Calculated properties

compound & symmetry & system & functional & remark & result \\
\hline
HfO$_{2}$ & Pca2$_{1}$ & Lu substituting for Hf, charge 0, spin 1/2, about C1 symmetry, nucleus: Hf with 7 O at 2.05 to 2.20 Å, 3.17 Å from the atom with the most spin & DD-PBE0 on HSE06 geometries & a lower, rearranged state exists; the defect's images may have set the spin's place; the electron may be partly the host's own; the isotropic part lacks core polarization & isotropic hyperfine coupling constant of ¹⁷⁷Hf -7.75 MHz; axial part (A∥ − A$_{iso}$)/2 of the ¹⁷⁷Hf hyperfine tensor -0.25 MHz \\
4-atom Ru nanocluster on the CH$_{3}$-capped Si(111) surface, one CH$_{3}$ per top Si atom & - & lowest flat-lying form & r²SCAN+rVV10 & may include a change of the surface itself; an atom lies within the surface; the lowest form lies wholly beneath the top layer; the flat form isn't level & min. d(Ru–Ru), intracluster 2.75 Å; min. distance to a surface silicon atom 2.31 Å; sum of the Hirshfeld spin moments of the cluster atoms 0.0 μ_B; E$_{adh}$, frozen free-cluster reference (positive = bound) 18.01 eV \\